melt-quenched amorphous InGaZnO4 (quench rate 270 K/ps), O atom (bonded to 1 In, 1 Ga and 2 Zn; 2.39 Å from the defect) at interstitial H (charge -1; as H on metal; nearest metals Ga at 1.6 Å, Ga at 2.2 Å, In at 2.2 Å, Ga at 2.8 Å and Zn at 3.0 Å) by HSE06 on r2SCAN geometries (remark: such values missed their lab check; a learned potential made the glass; usually not the lowest form at this charge) → ¹⁷O quadrupolar coupling constant C_Q -2.44 MHz